Computed values

InGaZnO4 (amorphous, low density, 4.75 g/cm³), O atom (bonded to 1 In and 2 Zn; 2.32 Å from the defect) at interstitial H (charge +1; as a hydroxyl; nearest metals Zn at 2.4 Å, Ga at 2.5 Å, Zn at 2.7 Å, Zn at 3.3 Å and Zn at 3.3 Å) by LAK on r2SCAN geometries (remark: such values missed their lab check; a learned potential made the glass; includes a lasting rearrangement of the glass) → ¹⁷O QCC (C_Q) 4.17 MHz